Formula  Case  Method  Remark  Result
Si(111) with one H on every top Si atom and 10.4 per nm² of further H added  recoil ejection of H from the surface, outermost H atom with 1 H-Si bond to the surface, recoil along the outward surface normal, 1.15 nm² cell, 0 K  RPBE on r2SCAN geometries  the same calculation in r2SCAN missed its lab check on differences between elements' cohesive energies  frozen-atom removal energy (to take neutral H far away with every atom frozen) 3.52 eV
initially bare amorphous HfO2, then modified (O replaced by 2 F: 0.8 per nm²)  recoil ejection of HfF from the surface, kick along the outward normal to the group HfF as a whole with ligands that it shared with its neighbours, which has 5 Hf-O and 1 F-Hf bonds to the surface and whose Hf lies 1.08 Å below the highest atom, 1.19 nm² cell at 0 K  HSE06 on r2SCAN geometries  not checked against measurements; a learned potential made the glass  frozen-atom removal energy (to take neutral HfF far away with every atom frozen) 20.43 eV
initially bare Ge(100), with buckled dimers (p(2×2)), then modified (added HCl: 3.1 per nm²)  recoil ejection of GeCl from the surface, kick along the outward normal to the group GeCl as a whole, which has 3 Ge-Ge bonds to the surface and whose Ge lies 2.03 Å below the highest atom, 1.28 nm² cell at 0 K  r2SCAN meta-GGA  this method missed its lab check on differences between elements' cohesive energies  frozen-atom removal energy (to take neutral GeCl far away with every atom frozen) 5.10 eV
S/Mo(100) at a coverage of 5.1 atoms/nm²  recoil ejection of Mo from the surface, outward kick perpendicular to the surface on the Mo atom (9 Mo-Mo plus 2 Mo-S surface bonds, 1.06 Å below the top atom), 0.79 nm² supercell at 0 K  PBEsol on r2SCAN geometries  the same calculation in r2SCAN missed its lab check on differences between elements' cohesive energies  frozen-atom removal energy (to take neutral Mo far away with every atom frozen) 8.18 eV
H/W(110) at a coverage of 21.2 atoms/nm²  recoil ejection of WH from the surface, kick along the outward normal to the entire WH group with the ligands it shares with neighbours, 10 W–W, 3 W–H and 1 H–W surface bonds, W 1.21 Å beneath the top atom, cell area 0.85 nm², 0 K  RPBE on r2SCAN geometries  the same calculation in r2SCAN missed its lab check on differences between elements' cohesive energies  frozen-atom removal energy (to take neutral WH far away with every atom frozen) 10.45 eV
initially bare Al(110), then modified (added O: 6.7 per nm²)  recoil ejection of O from the surface, kick along the outward normal to the O atom, which has 2 O-Al bonds to the surface and is outermost, 0.90 nm² cell at 0 K  r2SCAN+rVV10 on r2SCAN geometries  the same calculation in r2SCAN missed its lab check on differences between elements' cohesive energies  frozen-atom removal energy (to take neutral O far away with every atom frozen) 8.70 eV